{"compound": "Mg3La4Co2 intermetallic", "space_group": "P2/m, No. 10", "system": "(110) facet, 6.6 Å slab", "method": "HSE", "DOS within ~0.2 eV of E_F [states/eV per atom]": 0.713}
{"compound": "strontium silver rhodium fluoride SrAg2RhF8", "space_group": "P2/m, No. 10", "system": "neutral V_{Ag}, supercell size: 36 atoms, reference: pure elements", "method": "r²SCAN", "remark": "doubtful", "defect formation energy [eV]": 1.38}
{"compound": "Mg2Sn3GeO6", "space_group": "Cm, No. 8", "method": "GGA-PBEsol", "onset energy of strong light absorption (abs. coeff. 10/μm) [eV]": 2.365, "R(589 nm) [%]": 24.45, "index of refraction n for 589 nm light": 2.955, "extinction coefficient at 589 nm": 0.059, "index of refraction n for 193 nm light": 1.642, "extinction coefficient at 193 nm": 1.402}
{"compound": "barite-type KBF4(100)", "system": "8.6 Å slab", "method": "HISS", "calculated E_g^dir [eV]": 10.44}
{"compound": "Sc3VRu4", "space_group": "P4/mmm", "system": "(110) surface, 4.4 Å film", "method": "HSE", "remark": "doubtful: it includes the strain energy of another functional's geometry", "γ_surf [J/m²]": 2.21}
{"compound": "bismuth gallium oxide BiGaO3", "space_group": "Pmc2_1, No. 26", "system": "(010) facet, 5.9 Å slab", "method": "LDA", "electron affinity (EA) [eV]": 4.10}
{"compound": "strontium titanium fluoride SrTiF6", "space_group": "R-3m, No. 166", "method": "GGA-PBEsol", "calculated energy gap [eV]": 4.41}
{"compound": "Hf4AlC2Se", "space_group": "P-6m2, No. 187", "system": "neutral V_{Se}, 32-atom supercell", "method": "MS-PBEl", "DOS within ~0.4 eV of E_F [states/eV per atom]": 0.279}
{"compound": "silver sulfide AgS2", "space_group": "Pa-3, No. 205", "system": "neutral Ag_{S}, S-rich environment, 24 atoms per supercell", "method": "LDA", "defect formation energy [eV]": 2.12}
{"compound": "zirconium gold germanide Zr4AuGe", "space_group": "P4/mcc, No. 124", "system": "(101) facet, 4.2 Å slab", "method": "SCAN+rVV10", "remark": "doubtful: it includes the strain energy of another functional's geometry", "γ_surf [J/m²]": 1.92}
{"compound": "Ag2Cu intermetallic", "space_group": "P-3m1, No. 164", "system": "neutral Ag_{Cu} (12-fold site), 36-atom supercell", "method": "r²SCAN", "DOS within ~0.4 eV of E_F [states/eV per atom]": 0.267}
{"compound": "B5N4P", "space_group": "I-4, No. 82", "method": "LDA", "calculated energy gap [eV]": 3.07}
{"compound": "2H-YCuO2", "system": "Cd_{Y}, 1-in-8 replacement", "method": "r²SCAN", "cell spin magnetic moment [μB]": 1, "highest spin moment of any atom [μB]": 0.114}
{"compound": "Cu3Nb2O8", "space_group": "P-1", "system": "(010) surface, 9.6 Å film", "method": "GGA-PBEsol", "remark": "not the ground state", "magnetization M [Bohr magnetons per atom]": 0.08}
{"compound": "cesium gold germanide Cs3AuGe4", "space_group": "Pmmn, No. 59", "method": "GGA-PBEsol", "calculated E_g^dir [eV]": 0.972}
{"compound": "TiPd2", "space_group": "I4/mmm", "system": "(001) surface, 4.3 Å film", "method": "optB88-vdW", "DOS within ~0.2 eV of E_F [states/eV per atom]": 0.952}
{"compound": "Ga3Al2P4Sb(010)", "space_group": "Imm2, No. 44", "system": "4.0 Å slab", "method": "GGA-PBEsol", "ionisation energy [eV]": 4.69}
{"compound": "Cd2SeTe(010)", "space_group": "Cm, No. 8", "system": "11.1 Å slab", "method": "HISS", "calculated E_g^dir [eV]": 2.380}
{"compound": "ScZr2Ni2 intermetallic", "space_group": "P4/mbm, No. 127", "system": "(100) facet, 3.6 Å slab", "method": "GGA-PBEsol", "work function [eV]": 3.48}
{"compound": "MoNiAu2 intermetallic", "space_group": "P4mm, No. 99", "system": "(110) facet, 5.8 Å slab", "method": "r²SCAN+rVV10", "γ_surf [J/m²]": 2.10}
{"compound": "MgAl2S4", "space_group": "I-42m", "method": "r²SCAN", "E_form [eV per atom]": -1.39}
{"compound": "W2Ir3Co3 intermetallic", "space_group": "P-6m2, No. 187", "method": "PBEsol+DMFT", "largest paramagnetic-state d-shell local moment at long times [μB]": 0.313, "largest instantaneous d-shell magnetic moment [μB]": 1.491}
{"compound": "Pd12Zn3Bi intermetallic", "space_group": "P4/mmm, No. 123", "system": "Mg_{Zn} (site 2 of 2), 1-in-6 replacement", "method": "GGA-PBEsol", "DOS within ~0.4 eV of E_F [states/eV per atom]": 0.771}
{"compound": "Ti2Cr2CN3(11-20)", "space_group": "R-3m, No. 166", "system": "7.4 Å slab", "method": "r²SCAN", "DOS within ~0.2 eV of E_F [states/eV per atom]": 0.524, "spin polarization around the Fermi energy [%]": 27.07, "highest spin moment of any atom [μB]": 2.200}